Simulation summary

Crystal, Space group, System, Functional, Remark, Result
CoNi2PtSi4, Pm, -, GFN1-xTB (tight binding), doubtful: it relaxed to a cell whose proportions differ from the given one's by over 8%, shear modulus (Hill average) 44.53 GPa; Young's modulus (Hill average) 118.8 GPa; Poisson's ratio (Hill average) 0.334; longitudinal speed of sound in a polycrystal 4.981 km/s; transverse speed of sound in a polycrystal 2.486 km/s; elastic Debye temperature 345.1 K
Cu2Pd3W, P4/mmm, (001) plane strained biaxially by -2%, PBEsol, -, volume 13.5 Å³/atom